DFT results

| Compound | System | Theory | Remark | Vertical distance from cation layer 7 to cation layer 8, counted from the surface with positive bound charge [Å] | Vertical distance from cation layer 8 to cation layer 9, counted from the surface with positive bound charge [Å] | Vertical distance from cation layer 9 to cation layer 10, counted from the surface with positive bound charge [Å] | Vertical distance from cation layer 10 to cation layer 11, counted from the surface with positive bound charge [Å] | Vertical distance from cation layer 11 to cation layer 12, counted from the surface with positive bound charge [Å] | Vertical distance from cation layer 12 to cation layer 13, counted from the surface with positive bound charge [Å] |
|---|---|---|---|---|---|---|---|---|---|
| a free-standing (011) film of 16 cation layers cut from polar orthorhombic (Pca21) Hf0.5Zr0.5O2 | polar axis c, Hf and Zr in alternate planes, bare | r²SCAN+rVV10 | not checked against measurements; it may have no barrier to the lower form; only metastable | 1.807 | 1.784 | 1.807 | 1.790 | 1.791 | 1.836 |